First-principles data

Q: What does LDA give for wurtzite GaN with Mg on 25% of the cation sites and Nb on 12.5% of the cation sites (stress-free, one quasi-random Ga30Mg12Nb6N48 cell) (remark: not checked against measurements)?
A: The a-axis lattice constant is 3.235 Å and the lattice constant c is 5.174 Å.

Task: estimate the RPBE//rev-vdW-DF2 result for MoCp(CO)2 adsorbed on Mo(110) (remark: the same calculation in rev-vdW-DF2 missed its lab check).
Answer: formation energy taking Mo(s), CH4(g), H2O(g) and H2(g) as the reference states 7.48 eV